First-principles data

* Zr4Zn2In5 [P2/m, no. 10], neutral V_{Zr} (13-fold site), 33-atom cell: HSE electronic density of states near the Fermi level (within about 0.4 eV) 0.385 states/eV per atom
* ordered Hg0.6Zn0.4Te(100) [Imm2, no. 44], 8.9 Å film: r²SCAN conduction band minimum below the vacuum level 3.96 eV
* ScCo4Zn [F-43m, no. 216]: r2SCAN+rVV10 electronic density of states near the Fermi level (within about 0.4 eV) 0.876 states/eV per atom, DOS spin polarization near EF -53.58 %, largest atomic spin magnetic moment 1.756 μB
* In5Ga3Te2Se6 [P1, no. 1], Pb_{In} (site 1 of 5), 1 in 10: r2SCAN+rVV10 (remark: doubtful: it includes the strain energy of another functional's geometry) substitution energy E_sub 1.44 eV
* RhGeTe [Pbca, no. 61], P_{Te}, 1 in 8: r²SCAN (remark: doubtful) substitution energy E_sub 1.02 eV
* Li2MgZnN2(11-20) [R3m, no. 160], 5.2 Å film: HSE conduction band minimum below the vacuum level 2.67 eV
* SrLa2O4 [Fd-3m, no. 227], Ba_{La}, 1 in 8: r²SCAN total magnetic moment per cell 0.999 μB, largest atomic spin magnetic moment 0.209 μB
* Ba2ZnAl [R3m, no. 160]: HSE calculated band gap 0.00 eV
* Mg3WN3 [Cmcm, no. 63]: vdW-DF-cx (remark: doubtful: it includes the strain energy of another functional's geometry) formation energy per atom -0.90 eV per atom
* Li4HF3 [Pm-3m, no. 221], neutral V_{H}, 32-atom cell: evGW0@r2SCAN (remark: doubtful) calculated largest gap near EF 4.838 eV
* Ru4Ir [R-3m, no. 166], Cu_{Ir}, 1 in 7: HSE (remark: doubtful: it includes the strain energy of another functional's geometry) substitution energy E_sub 0.88 eV
* Zr4IrGa [I422, no. 97], neutral Zr_{Ir}, 24-atom cell, from the pure elements: GGA-PBEsol formation enthalpy 2.45 eV
* MgLaZn [P31m, no. 157], Ga_{Zn} (next to 6 La and 3 Mg), 1 in 9: GGA-PBEsol substitution energy E_sub -0.76 eV
* MgZn2O3 [Amm2, no. 38], Fe_{Zn} (site 3 of 4), 1 in 8: r²SCAN total magnetic moment per cell 4.062 μB, largest atomic spin magnetic moment 3.433 μB
* MgZnGa2Al2O8 [Imm2, no. 44]: HSE calculated band gap 5.37 eV
* YWN2(001) [Pnma, no. 62], 15.6 Å film: r2SCAN+D3(BJ)-ATM (remark: doubtful) electron work function 4.29 eV
* Au4ZnGe(010) [Fddd, no. 70], 8.9 Å film: HSEsol electronic density of states near the Fermi level (within about 0.2 eV) 0.322 states/eV per atom
* LaNi2Zn5(010) [Immm, no. 71], 3.6 Å film: r²SCAN electronic density of states near the Fermi level (within about 0.2 eV) 0.322 states/eV per atom
* Co2Ni4Al9 [R3, no. 146]: PET-OMat-S (machine-learned potential) formation energy per atom -0.56 eV per atom
* Sc3InC [R-3m, no. 166], P_{C}, 1 in 7: r²SCAN substitution energy E_sub -0.31 eV
* TiSn2S2Se4 [C2/m, no. 12], freestanding sheet, 1 layer: HSE06+D3 calculated band gap 0.73 eV
* Pt3B [P6322, no. 182], P_{B}, 1 in 6: SCAN (remark: doubtful: it includes the strain energy of another functional's geometry) substitution energy E_sub -0.09 eV
* GeSi3C3Sn [P1], P substituting for C (site 6 of 6), 1 in 12: HSE substitution energy E_sub 0.09 eV
* LaPdAgSn2 [P4/nmm, no. 129], neutral H_{i}, 30-atom cell, from the pure elements: HSE (remark: doubtful: it includes the strain energy of another functional's geometry) formation enthalpy 0.38 eV
* Hg3Zn3S4Se2 [Pmm2], neutral S-on-Se antisite (next to 4 Hg), 24-atom cell, from the pure elements: r2SCAN+D3(BJ)-ATM+SOC (remark: doubtful: it includes the strain energy of another functional's geometry) formation enthalpy -0.07 eV
* MgHgSe2 [I-42d], (110) surface, 10.6 Å film: HSE12 calculated lowest direct band-gap energy E_dir 2.511 eV
* Cs2SnPbSe6 [P1, no. 1]: DFT-LDA (remark: doubtful: it includes the strain energy of another functional's geometry) formation energy per atom -0.56 eV per atom
* Ca8BiSb5 [I-4, no. 82], neutral Ca_{i}, 28-atom cell: HSE electronic density of states near the Fermi level (within about 0.4 eV) 0.366 states/eV per atom
* NiPdAuZn3 [I4/mmm, no. 139]: r²SCAN θD from elastic constants 288.7 K
* Ca2IrO4 [Cmmm, no. 65], neutral Ca_{i}, 28-atom cell: vdW-DF2 electronic density of states near the Fermi level (within about 0.4 eV) 0.400 states/eV per atom
* MgZnSn [Cmc21, no. 36], Cd_{Zn}, 1 in 8: r2SCAN+SOC electronic density of states near the Fermi level (within about 0.4 eV) 0.219 states/eV per atom
* Cd3SnSe4(100) [I-42m, no. 121], 15.6 Å film: HISS calculated lowest direct band-gap energy E_dir 0.744 eV